DFT results

aluminum nitride, defect pair of O substituting for N and S substituting for N (O_{N}–S_{N}), charge +1, spin 1/2, about C1 symmetry, nucleus: Al with 4 N at 1.87 to 1.89 Å, 5.01 Å from the atom with the most spin by r²SCAN on HSE06 geometries (remark: this charge is never the stable one; the isotropic part lacks core polarization) => ²⁷Al isotropic hyperfine coupling constant 34.3 MHz, ²⁷Al anisotropic hyperfine constant b (A∥ = a + 2b) 1.86 MHz